Relaxed structures from a DFT study of Be on Si's site at the C core of the 90° Shockley partial in SiC (F-43m)

They can include metastable forms and reference structures, such as a clean host or a free molecule. Learned potentials proposed many of the starting structures, and made any amorphous part.

The defect in the dipole's cell (BeC288Si287, charge -1, net moment 1 μB), relaxed in r2SCAN:
576
Lattice="15.0888 -15.1411 0.0158 16.9147 15.1411 -0.0209 0 0 12.3218" pbc="T T T"
C 8.444 -7.874 0.011
Si 15.608 -7.254 0.006
C 15.644 -5.363 0.006
C 20.928 -5.382 0.009
Si 22.701 -4.776 0.024
Si 6.6 -4.694 0.009
Si 17.433 -4.733 0.006
C 22.756 -2.902 0.024
C 27.839 -2.912 0.006
C 6.524 -2.802 0.004
C 12.195 -2.821 0.001
C 17.538 -2.846 0.005
Si 2.873 -2.196 0.009
Si 14.035 -2.196 0.005
Si 19.342 -2.221 0.001
C 2.615 -0.308 0.03
C 14.296 -0.313 0.008
Si 0.808 0.321 0.002
Si 16.1 0.322 -0.001
Si 6.05 0.362 0.015
C 16.28 2.211 0.003
C 27.273 2.163 -0.008
C 11.072 2.347 -0.006
Si 18.087 2.838 0.001
Si 12.825 2.901 0.003
C 18.156 4.732 0.003
C 23.552 4.695 0.014
C 12.867 4.766 0.008
Si 19.956 5.349 0.007
Si 25.354 5.335 -0.001
Si 14.63 5.379 0.005
C 9.339 7.244 0
C 14.636 7.256 0.007
C 19.968 7.251 0.002
Si 11.101 7.86 0.022
Si 16.4 7.888 0
Si 21.758 7.886 0.005
C 16.362 9.775 -0.005
C 21.731 9.79 -0.006
Si 12.822 10.363 0.006
Si 18.126 10.409 -0.009
C 18.03 12.298 -0.017
Si 10.914 0.502 0.14
Si 23.57 2.758 0.068
C 11.076 9.723 0.051
Si 24.521 -2.271 0.166
C 25.062 -0.489 0.538
Si 8.814 0.506 1.166
C 26.578 -0.479 1.299
C 9.409 -2.73 1.448
C 13.051 -12.934 1.54
Si 14.81 -12.296 1.546
C 14.738 -10.406 1.546
C 20.031 -10.367 1.53
Si 11.129 -9.801 1.546
Si 16.505 -9.772 1.546
C 11.133 -7.881 1.543
C 16.491 -7.885 1.545
C 21.776 -7.882 1.54
Si 12.93 -7.252 1.546
Si 18.261 -7.25 1.545
C 18.291 -5.371 1.546
C 7.55 -5.295 1.545
C 12.967 -5.35 1.547
Si 9.367 -4.66 1.506
Si 14.772 -4.728 1.547
Si 20.068 -4.75 1.548
C 20.151 -2.873 1.544
Si 26.948 -2.307 1.548
Si 16.7 -2.204 1.544
Si 11.338 -2.15 1.528
C 22.223 -0.402 1.512
C 16.944 -0.319 1.535
Si 18.782 0.304 1.513
Be 23.906 0.34 1.479
Si 30.164 0.312 1.507
C 3.261 2.229 1.531
C 13.648 2.221 1.544
C 18.968 2.195 1.534
C 8.449 2.32 1.466
Si 26.244 2.727 1.533
Si 15.428 2.85 1.544
Si 20.812 2.79 1.538
Si 4.982 2.904 1.516
Si 10.2 2.949 1.526
C 15.496 4.737 1.544
C 20.852 4.703 1.544
C 26.254 4.679 1.53
C 10.22 4.797 1.54
Si 6.697 5.404 1.508
Si 11.989 5.385 1.546
Si 17.278 5.366 1.542
C 17.291 7.258 1.541
C 22.669 7.252 1.546
Si 13.746 7.877 1.548
Si 19.073 7.888 1.539
C 13.711 9.752 1.548
C 19.041 9.786 1.534
Si 15.459 10.398 1.535
Si 20.82 10.43 1.533
C 15.367 12.282 1.521
Si 17.105 12.931 1.521
C 16.884 14.822 1.516
Si 23.546 -7.287 1.552
Si 7.545 -7.231 1.555
C 23.538 -5.441 1.563
Si 25.281 -4.813 1.627
C 3.824 -2.813 1.553
C 14.879 -2.836 1.55
Si 21.933 -2.249 1.552
Si 5.609 -2.144 1.566
C 5.336 -0.257 1.612
C 11.757 -0.297 1.591
Si 3.479 0.343 1.561
Si 13.502 0.33 1.562
C 24.419 2.126 1.609
Si 22.664 5.32 1.564
C 11.987 7.247 1.558
C 25.244 -2.967 1.719
C 9.092 -0.276 2.893
Si 27.364 0.27 2.946
Si 8.6 -2.103 3.021
C 29.264 -0.333 3.007
Si 21.411 0.25 3.006
Si 7.578 2.949 3.015
C 7.58 4.802 3.043
C 15.714 -12.927 3.085
Si 17.463 -12.287 3.09
C 12.05 -10.421 3.083
C 17.395 -10.403 3.086
Si 13.831 -9.784 3.084
Si 19.149 -9.761 3.081
C 8.443 -7.883 3.092
C 13.823 -7.887 3.084
C 19.13 -7.89 3.084
Si 15.606 -7.257 3.085
Si 20.894 -7.274 3.082
Si 10.235 -7.232 3.08
C 15.644 -5.367 3.085
C 20.899 -5.42 3.089
C 10.256 -5.301 3.069
Si 22.664 -4.84 3.095
Si 12.08 -4.703 3.086
Si 17.431 -4.736 3.085
Si 6.652 -4.638 3.091
C 22.654 -3.02 3.097
C 27.84 -2.896 3.096
C 12.164 -2.804 3.097
C 17.534 -2.849 3.084
C 6.645 -2.668 3.09
Si 2.865 -2.198 3.086
Si 14.025 -2.19 3.092
Si 19.33 -2.224 3.08
C 2.623 -0.307 3.084
C 14.297 -0.307 3.114
C 19.575 -0.34 3.072
Si 0.82 0.322 3.066
Si 10.865 0.348 3.093
Si 16.109 0.322 3.09
C 21.676 2.142 3.101
C 11.015 2.239 3.061
C 16.287 2.211 3.081
C 27.238 2.169 3.053
C 5.823 2.352 3.067
Si 23.56 2.704 3.129
Si 18.094 2.836 3.076
Si 29.023 2.817 3.052
Si 12.791 2.856 3.078
C 12.846 4.737 3.085
C 18.161 4.733 3.08
C 23.552 4.667 3.122
Si 25.35 5.321 3.075
Si 9.342 5.403 3.075
Si 14.619 5.364 3.083
Si 19.963 5.351 3.081
C 14.628 7.246 3.085
C 9.337 7.255 3.084
C 19.978 7.261 3.078
Si 11.104 7.856 3.101
Si 16.396 7.882 3.08
Si 21.774 7.901 3.081
C 11.085 9.708 3.127
C 16.359 9.77 3.075
C 21.762 9.829 3.073
Si 12.82 10.367 3.091
Si 18.123 10.406 3.071
C 18.024 12.295 3.061
Si 14.455 12.922 3.051
Si 6.014 0.501 3.214
Si 24.318 -2.312 3.271
C 23.718 -0.663 4.138
Si 8.106 0.511 4.25
C 22.257 -0.527 4.506
C 26.708 -0.382 4.546
C 8.438 2.321 4.55
C 13.036 -12.938 4.615
Si 14.805 -12.302 4.623
C 14.733 -10.411 4.626
C 20.029 -10.365 4.63
Si 11.146 -9.785 4.624
Si 16.501 -9.776 4.626
C 11.138 -7.874 4.62
C 16.486 -7.89 4.626
C 21.777 -7.882 4.623
Si 18.255 -7.259 4.624
Si 23.545 -7.281 4.639
Si 7.543 -7.235 4.632
Si 12.933 -7.25 4.623
C 12.97 -5.352 4.622
C 18.28 -5.383 4.628
C 23.54 -5.429 4.648
C 7.549 -5.301 4.63
Si 20.052 -4.776 4.628
Si 9.363 -4.663 4.621
Si 14.774 -4.73 4.625
C 20.112 -2.91 4.633
C 3.806 -2.832 4.62
C 14.883 -2.841 4.626
C 9.401 -2.734 4.619
Si 21.874 -2.359 4.629
Si 26.948 -2.269 4.626
Si 16.698 -2.205 4.624
Si 5.574 -2.145 4.626
C 16.941 -0.32 4.625
Si 3.418 0.334 4.643
Si 13.438 0.341 4.649
Si 18.752 0.31 4.606
Si 30.146 0.309 4.56
C 3.254 2.228 4.619
C 13.637 2.222 4.623
C 18.953 2.201 4.62
Si 15.426 2.846 4.619
Si 20.787 2.808 4.617
Si 26.336 2.8 4.622
Si 4.978 2.909 4.619
Si 10.195 2.903 4.599
C 15.494 4.735 4.623
C 20.843 4.713 4.626
C 26.277 4.708 4.616
C 10.215 4.768 4.61
Si 22.654 5.328 4.636
Si 6.698 5.401 4.595
Si 11.983 5.374 4.627
Si 17.277 5.363 4.62
C 11.985 7.239 4.637
C 17.29 7.254 4.619
C 22.665 7.255 4.626
Si 13.746 7.87 4.626
Si 19.071 7.883 4.618
C 13.713 9.744 4.625
C 19.036 9.779 4.611
Si 15.459 10.398 4.612
Si 20.814 10.42 4.61
C 15.366 12.287 4.597
Si 17.106 12.932 4.597
C 16.887 14.824 4.579
Si 25.294 -4.818 4.681
C 25.27 -2.968 4.735
Si 11.295 -2.153 4.652
C 5.163 -0.283 4.68
C 11.575 -0.268 4.696
C 24.555 2.125 4.727
Si 24.989 0.266 5.044
C 7.825 -0.283 5.961
C 10.27 -5.327 6.149
Si 8.318 -2.137 6.092
C 19.61 -0.341 6.125
C 29.362 -0.34 6.118
Si 21.469 0.251 6.089
Si 27.566 0.258 6.077
C 21.682 2.151 6.146
C 5.874 2.256 6.144
Si 29.041 2.827 6.148
Si 7.588 2.934 6.102
C 7.579 4.789 6.129
Si 9.344 5.388 6.149
C 18.03 12.298 6.141
Si 14.467 12.907 6.138
C 15.709 -12.927 6.165
Si 17.457 -12.286 6.169
C 12.053 -10.415 6.166
C 17.394 -10.399 6.167
Si 13.834 -9.78 6.167
Si 19.147 -9.744 6.163
C 8.442 -7.882 6.173
C 13.821 -7.884 6.166
C 19.136 -7.872 6.165
Si 15.606 -7.256 6.167
Si 20.906 -7.256 6.164
Si 10.239 -7.242 6.161
C 15.641 -5.365 6.168
C 20.925 -5.386 6.172
Si 22.7 -4.788 6.19
Si 6.6 -4.695 6.169
Si 12.089 -4.715 6.162
Si 17.428 -4.736 6.168
C 22.749 -2.908 6.196
C 27.842 -2.915 6.164
C 6.524 -2.803 6.164
C 12.193 -2.823 6.162
C 17.529 -2.848 6.169
Si 2.873 -2.196 6.168
Si 14.033 -2.197 6.165
Si 19.326 -2.225 6.165
C 2.616 -0.309 6.189
C 14.293 -0.314 6.167
Si 0.81 0.321 6.158
Si 16.095 0.322 6.156
Si 6.05 0.361 6.176
C 16.279 2.211 6.162
C 27.266 2.155 6.158
C 11.072 2.347 6.155
Si 23.538 2.748 6.216
Si 18.085 2.839 6.157
Si 12.825 2.9 6.162
C 18.155 4.732 6.162
C 23.549 4.677 6.183
C 12.867 4.766 6.167
Si 19.954 5.35 6.163
Si 25.35 5.326 6.159
Si 14.63 5.379 6.164
C 9.339 7.242 6.16
C 14.635 7.256 6.166
C 19.967 7.251 6.161
Si 11.102 7.856 6.18
Si 16.4 7.887 6.159
Si 21.757 7.884 6.162
C 11.078 9.718 6.206
C 16.362 9.774 6.154
C 21.73 9.789 6.154
Si 12.824 10.358 6.164
Si 18.126 10.408 6.15
Si 24.521 -2.306 6.327
Si 10.915 0.502 6.3
C 25.097 -0.488 6.829
Si 8.814 0.506 7.327
C 26.615 -0.492 7.494
C 9.409 -2.731 7.609
C 8.449 2.319 7.627
C 13.055 -12.935 7.699
Si 14.814 -12.296 7.706
C 14.739 -10.406 7.706
C 20.031 -10.368 7.691
Si 11.13 -9.805 7.708
Si 16.505 -9.772 7.707
C 11.129 -7.885 7.705
C 16.49 -7.885 7.706
C 21.776 -7.884 7.701
Si 12.928 -7.254 7.707
Si 18.261 -7.251 7.706
Si 23.547 -7.293 7.714
Si 7.544 -7.232 7.716
C 12.964 -5.352 7.708
C 18.29 -5.371 7.707
C 23.542 -5.448 7.725
C 7.549 -5.296 7.705
Si 20.066 -4.755 7.711
Si 9.366 -4.66 7.667
Si 14.77 -4.73 7.709
C 20.145 -2.872 7.708
C 3.824 -2.813 7.713
C 14.875 -2.837 7.712
Si 21.923 -2.276 7.724
Si 26.968 -2.332 7.719
Si 11.338 -2.15 7.688
Si 16.692 -2.205 7.707
Si 5.609 -2.144 7.726
C 22.169 -0.386 7.668
C 16.928 -0.319 7.697
Si 3.48 0.343 7.721
Si 13.501 0.329 7.723
Si 18.751 0.31 7.675
Si 30.178 0.311 7.664
C 3.261 2.228 7.691
C 13.648 2.221 7.704
C 18.958 2.199 7.696
Si 26.268 2.725 7.707
Si 15.428 2.85 7.705
Si 20.796 2.803 7.701
Si 4.982 2.903 7.676
Si 10.201 2.948 7.687
C 15.496 4.737 7.705
C 20.847 4.709 7.704
C 26.244 4.668 7.694
C 10.22 4.796 7.701
Si 22.656 5.326 7.723
Si 6.697 5.402 7.67
Si 11.989 5.383 7.706
Si 17.277 5.367 7.703
C 11.988 7.245 7.717
C 17.29 7.259 7.701
C 22.667 7.253 7.705
Si 13.747 7.874 7.707
Si 19.072 7.889 7.699
C 13.712 9.75 7.707
C 19.04 9.786 7.694
Si 15.461 10.395 7.695
Si 20.82 10.43 7.692
C 15.371 12.28 7.68
Si 17.108 12.93 7.68
C 16.891 14.821 7.672
Si 25.291 -4.833 7.786
C 5.336 -0.257 7.772
C 11.756 -0.298 7.751
C 24.38 2.112 7.811
C 25.263 -2.993 7.873
Si 23.918 0.234 8.055
C 9.092 -0.275 9.054
Si 27.425 0.267 9.116
C 15.716 -12.927 9.245
C 12.053 -10.419 9.245
C 17.396 -10.402 9.246
Si 13.834 -9.782 9.246
Si 19.15 -9.76 9.242
C 13.824 -7.886 9.245
C 19.132 -7.889 9.245
Si 15.608 -7.256 9.246
Si 20.896 -7.273 9.244
Si 10.236 -7.23 9.242
C 15.645 -5.366 9.247
C 20.903 -5.418 9.249
C 10.256 -5.3 9.23
Si 12.08 -4.703 9.248
Si 17.431 -4.735 9.247
C 17.533 -2.848 9.246
Si 2.865 -2.199 9.247
Si 19.326 -2.224 9.247
Si 8.6 -2.103 9.181
C 2.624 -0.307 9.245
C 19.546 -0.336 9.227
C 29.296 -0.335 9.164
Si 0.823 0.322 9.227
Si 21.346 0.266 9.201
C 11.015 2.238 9.222
C 16.285 2.212 9.244
C 27.252 2.167 9.214
C 5.822 2.351 9.228
Si 18.09 2.839 9.241
Si 29.034 2.82 9.215
Si 7.578 2.948 9.176
Si 12.791 2.856 9.24
C 12.846 4.737 9.246
C 18.16 4.735 9.242
C 7.58 4.801 9.204
Si 25.353 5.328 9.243
Si 9.343 5.4 9.236
Si 14.62 5.364 9.245
Si 19.96 5.355 9.245
C 14.628 7.245 9.247
C 9.338 7.251 9.246
C 19.977 7.264 9.24
Si 16.396 7.882 9.242
Si 21.772 7.905 9.242
C 16.359 9.77 9.236
C 21.761 9.831 9.232
Si 18.123 10.405 9.232
C 18.025 12.295 9.222
Si 14.466 12.917 9.214
Si 17.464 -12.287 9.251
C 8.442 -7.881 9.253
Si 22.67 -4.844 9.258
Si 6.651 -4.637 9.251
C 22.675 -3.021 9.256
C 27.852 -2.907 9.262
C 12.163 -2.804 9.258
C 6.645 -2.667 9.25
Si 14.023 -2.19 9.255
C 14.294 -0.307 9.277
Si 10.865 0.348 9.254
Si 16.103 0.324 9.255
C 21.661 2.156 9.262
Si 23.54 2.76 9.346
C 23.546 4.687 9.283
Si 11.107 7.85 9.264
C 11.09 9.699 9.29
Si 12.826 10.359 9.255
Si 24.359 -2.347 9.43
Si 6.013 0.501 9.375
C 23.848 -0.512 9.892
Si 8.106 0.511 10.411
C 22.311 -0.502 10.582
C 26.76 -0.378 10.682
Si 30.156 0.31 10.727
C 8.438 2.321 10.711
C 16.893 14.824 10.741
C 13.042 -12.937 10.776
Si 14.808 -12.301 10.784
C 14.736 -10.409 10.786
C 20.03 -10.364 10.791
Si 11.15 -9.78 10.786
Si 16.504 -9.774 10.787
C 11.141 -7.87 10.781
C 16.489 -7.887 10.787
C 21.778 -7.881 10.784
Si 18.259 -7.254 10.785
Si 23.547 -7.281 10.801
Si 7.543 -7.23 10.794
Si 12.935 -7.247 10.785
C 12.971 -5.35 10.783
C 18.287 -5.376 10.787
C 23.544 -5.43 10.809
C 7.549 -5.297 10.79
Si 20.062 -4.765 10.788
Si 25.299 -4.818 10.845
Si 9.364 -4.662 10.782
Si 14.775 -4.729 10.787
C 20.135 -2.894 10.787
C 3.806 -2.832 10.782
C 14.884 -2.84 10.788
C 9.402 -2.732 10.78
Si 21.911 -2.327 10.782
Si 26.954 -2.267 10.788
Si 11.294 -2.152 10.813
Si 16.7 -2.204 10.788
Si 5.574 -2.145 10.787
C 5.163 -0.282 10.841
C 16.94 -0.319 10.788
Si 3.417 0.334 10.805
Si 13.438 0.341 10.813
Si 18.75 0.313 10.778
C 3.254 2.228 10.781
C 13.636 2.223 10.785
C 18.952 2.204 10.784
Si 15.425 2.847 10.783
Si 20.786 2.812 10.793
Si 26.341 2.806 10.788
Si 4.978 2.909 10.78
Si 10.195 2.903 10.761
C 15.494 4.735 10.785
C 20.842 4.719 10.789
C 26.283 4.716 10.775
C 10.216 4.768 10.772
Si 22.651 5.344 10.806
Si 6.699 5.401 10.756
Si 11.983 5.374 10.789
Si 17.277 5.363 10.783
C 11.985 7.239 10.802
C 17.289 7.255 10.781
C 22.664 7.264 10.786
Si 13.746 7.87 10.79
Si 19.071 7.884 10.781
C 13.715 9.742 10.79
C 19.036 9.779 10.773
Si 15.46 10.397 10.776
Si 20.814 10.421 10.772
C 15.369 12.286 10.761
Si 17.108 12.932 10.76
C 25.276 -2.976 10.898
C 11.575 -0.268 10.858
C 24.565 2.147 10.88
Si 25.011 0.252 11.106
C 7.825 -0.283 12.122
Si 27.561 0.265 12.234
C 15.709 -12.926 12.328
Si 17.457 -12.285 12.331
C 12.057 -10.411 12.327
C 17.395 -10.398 12.328
Si 13.835 -9.778 12.328
Si 19.148 -9.742 12.324
C 13.824 -7.881 12.327
C 19.137 -7.87 12.326
Si 20.907 -7.252 12.325
Si 10.241 -7.238 12.323
C 10.272 -5.324 12.31
Si 12.09 -4.713 12.323
Si 8.319 -2.137 12.254
C 19.64 -0.341 12.274
C 29.364 -0.337 12.28
Si 21.546 0.246 12.256
C 21.702 2.154 12.304
C 5.874 2.256 12.305
Si 29.039 2.829 12.307
Si 7.588 2.935 12.263
C 7.579 4.79 12.29
Si 9.344 5.39 12.311
Si 14.464 12.912 12.301
